DFT results

When Rb2VI4Br2 in C2/m is calculated with r²SCAN+U+rVV10, the Nv at 300 K is 6e+19 cm^-3, the energy separation to the next valence band of the same spin is 0.11 eV and the separation of the valence-band edges of the two spin channels is 0.01 eV. We ran HSE06 on Co3 K8 O8 in C2/m, no. 12 and found that its theoretical smallest valence-to-conduction band separation at the same k-point is 3.57 eV. When CsV2O5 in P21/c is calculated with r²SCAN+U, the Bader partial charge averaged over Cs sites is 0.91 e, the Bader partial charge averaged over V sites is 2.21 e and the Bader partial charge averaged over O sites is -1.06 e. We ran r²SCAN on Al1 Au6 Cu1 in I4/mmm, no. 139 and found that its unsigned quadrupole coupling constant (QCC) of Al is 0.856 MHz and its maximum aluminum nuclear quadrupole resonance (NQR) frequency is 0.257 MHz. We ran r²SCAN+rVV10 shifted to the HSE06 gap on Br3 Mg1 Na1 in P-6c2, no. 188 and found that its long-wavelength refractive index is 1.77, its clamped-ion dielectric permittivity ε(∞) is 3.14, its index of refraction n for 589 nm light is 1.80, its optical birefringence (λ → ∞) is 0.018, its birefringence at a wavelength of 589 nm is 0.019 and its reciprocal dispersive power is 37. We ran r²SCAN+rVV10 on Ca7 N2 Sb3 in I4/mmm, no. 139 and found that its plasma frequency is 2.05 eV, its RMS Fermi velocity is 3.79 ×10⁵ m/s, its ρλ is 45.8 ×10⁻¹⁶ Ω m², its ωp,min is 1.39 eV, its ħω_p (max) is 2.31 eV and its ρλ product along the best axis is 36.6 ×10⁻¹⁶ Ω m². We ran r²SCAN on Ir2GaAl in P4/mmm and found that its unsigned quadrupole coupling constant (QCC) of Al is 0.835 MHz and its maximum aluminum nuclear quadrupole resonance (NQR) frequency is 0.251 MHz. When (H5O2)(BF4) in P21/c is calculated with r²SCAN + SOC, the valence-band spin splitting Δv is 0.00 meV, the spin-splitting coefficient αVB is 0.00 eV Å, the conduction-band spin splitting Δc is 0.00 meV and the conduction-band spin-splitting coefficient α is 0.00 eV Å. When C12H10O2 in P21/c, no. 14 is calculated with r²SCAN+rVV10, the average electron effective mass is 2.60 mₑ. When Li1 Mn1 Rb1 Se2 in I-4m2, no. 119 is calculated with r²SCAN+rVV10, the (Vxx − Vyy)/Vzz at the Mn site is 0.00, the unsigned quadrupole coupling constant (QCC) of Mn is 13.5 MHz, the maximum manganese nuclear quadrupole resonance (NQR) frequency is 4.06 MHz, the electric field gradient Vzz at Se is 6.84 ×10²¹ V/m² and the (Vxx − Vyy)/Vzz at the Se site is 0.72. We ran r²SCAN+rVV10 shifted to the HSE06 gap on C4H14Ga2N2Se5 in C2/c, no. 15 and found that its long-wavelength refractive index is 2.06, its clamped-ion dielectric permittivity ε(∞) is 4.25, its index of refraction n for 589 nm light is 2.15, its optical birefringence (λ → ∞) is 0.173, its birefringence at a wavelength of 589 nm is 0.216 and its direct absorption onset at α = 1 μm⁻¹ is 2.98 eV. When As1 Au1 Se1 in P21/c, no. 14 is calculated with r²SCAN+rVV10, the average electron effective mass is 0.31 mₑ. When Co3 Ga1 Zr2 in P63/mmc, no. 194 is calculated with r²SCAN, the avg. Bader vol. (Zr) is 14.2 Å³, the avg. Bader vol. (Co) is 14.5 Å³ and the avg. Bader vol. (Ga) is 16.1 Å³. When Cu3 In1 La3 in Cmcm, no. 63 is calculated with r²SCAN, the ρ × λ (worst axis) is 26.3 ×10⁻¹⁶ Ω m². We ran r²SCAN+rVV10 on La6 P2 Pt1 S3 in C2/m, no. 12 and found that its phosphorus 3p band centre (filled states only, Fermi level at zero) is -2.47 eV, its number of 3p electrons per sulfur atom in filled states is 4.5 and its sulfur 3p band centre (filled states only, Fermi level at zero) is -4.32 eV. We ran r²SCAN + SOC on As3 Ca3 O1 Ta1 in Pnma, no. 62 and found that its valence-band spin splitting Δv is 0.00 meV, its spin-splitting coefficient αVB is 0.00 eV Å, its conduction-band spin splitting Δc is 0.00 meV and its conduction-band spin-splitting coefficient α is 0.00 eV Å. We ran r²SCAN on Ir4 Sn6 Y1 in I-42m, no. 121 and found that its formation energy per atom is -0.5 eV atom⁻¹. When Ba2 Cu2 O6 Ru1 in C2/m, no. 12 is calculated with r²SCAN, the formation energy per atom is -1.7 eV atom⁻¹. When Ga1 Pd4 Pt4 in I4/mmm, no. 139 is calculated with r²SCAN, the avg. Bader vol. (Pd) is 14.3 Å³, the avg. Bader vol. (Pt) is 16.4 Å³ and the avg. Bader vol. (Ga) is 10.9 Å³. We ran r²SCAN on Al1 La1 Mg1 in P-62m, no. 189 (remark: metallic, and in good metals electrons carry most of the heat) and found that its bulk/shear modulus ratio is 1.41, its longitudinal elastic wave velocity (vl) is 4.93 km/s, its transverse speed of sound is 2.98 km/s, its average sound speed v_avg is 3.29 km/s, its Debye temperature TD is 327 K and its lower limit of lattice thermal conductivity is 0.68 W/m-K. We ran r²SCAN on Cu4 Pt4 Rh1 in I4/mmm, no. 139 and found that its L* (CIELAB colour) is 86, its colour parameter a* is 1, its CIELAB b* is 9 and its CIELAB chroma is 9. We ran r²SCAN on Al2 Si1 Ti1 in I4/mmm, no. 139 and found that its plasma frequency is 3.74 eV, its RMS Fermi velocity is 4.13 ×10⁵ m/s, its ρλ is 15.9 ×10⁻¹⁶ Ω m², its ωp,min is 3.67 eV, its ħω_p (max) is 3.88 eV and its ρλ product along the best axis is 15.6 ×10⁻¹⁶ Ω m². When Cu1 Fe1 Pt1 Rh1 in F-43m, no. 216 is calculated with r²SCAN, the ε2 at 0.5 eV excluding the intraband (Drude) term is 22, the ε2 at 0.75 eV excluding the intraband (Drude) term is 23, the ε2 at 1 eV excluding the intraband (Drude) term is 38, the ε2 at 1.25 eV excluding the intraband (Drude) term is 47, the ε2 at 1.5 eV excluding the intraband (Drude) term is 31 and the ε2 at 2 eV excluding the intraband (Drude) term is 36. We ran r²SCAN on Ca2 Cu1 Ir1 N2 in Pmmm, no. 47 and found that its ε2 at 0.5 eV excluding the intraband (Drude) term is 11, its ε2 at 0.75 eV excluding the intraband (Drude) term is 9.4, its ε2 at 1 eV excluding the intraband (Drude) term is 11, its ε2 at 1.25 eV excluding the intraband (Drude) term is 9.1, its ε2 at 1.5 eV excluding the intraband (Drude) term is 6.1 and its ε2 at 2 eV excluding the intraband (Drude) term is 3.8. When Al1 La3 Rh1 in C2/m, no. 12 is calculated with r²SCAN, the elastic constant C44 is 21.7 GPa, the elastic constant C55 is 16.2 GPa, the elastic constant C66 is 11.2 GPa, the elastic constant C15 is 1.4 GPa, the elastic constant C25 is -3.1 GPa and the elastic constant C35 is 4.3 GPa. We ran r²SCAN on Sc2OsRh in Fm-3m and found that its number of 3d electrons per scandium atom in filled states is 1.8, its scandium 3d band centre (filled states only, Fermi level at zero) is -2.09 eV, its number of 5d electrons per osmium atom in filled states is 7.3, its osmium 5d band centre (filled states only, Fermi level at zero) is -1.75 eV, its number of 4d electrons per rhodium atom in filled states is 8.4 and its rhodium 4d band centre (filled states only, Fermi level at zero) is -2.48 eV. When Cu1 Sc3 Te2 Zr3 in P-62m, no. 189 is calculated with r²SCAN, the volume-specific absorption cross-section σ_abs/V of a small sphere in H₂O (400–700 nm) is 16 μm²/μm³ and the volume-specific absorption cross-section σ_abs/V of a small sphere in H₂O (700–1350 nm) is 4.3 μm²/μm³. When La2Mg6Ge3 in P-62m is calculated with r²SCAN, the Bader partial charge averaged over La sites is 1.40 e and the Bader partial charge averaged over Ge sites is -2.81 e. We ran r²SCAN on Li1 O10 Pa4 in I4/m, no. 87 and found that its nearest-neighbour bond length d(Pa–O) is 2.27 Å and its nearest-neighbour bond length d(Li–O) is 2.41 Å. We ran r²SCAN on Mg2PdGa2 in C2/m and found that its DOS at EF is 0.31 per eV per atom. We ran r²SCAN on Ca2 Rh4 Sb3 Zn1 in P-4m2, no. 115 and found that its plasma frequency is 3.67 eV, its RMS Fermi velocity is 4.56 ×10⁵ m/s, its ρλ is 17.8 ×10⁻¹⁶ Ω m², its ωp,min is 3.31 eV, its ħω_p (max) is 3.84 eV and its ρλ product along the best axis is 16.1 ×10⁻¹⁶ Ω m². We ran r²SCAN on Cu1 La2 Zn1 in P4/mmm, no. 123 and found that its theoretical VBM–CBM gap is 0.0 eV.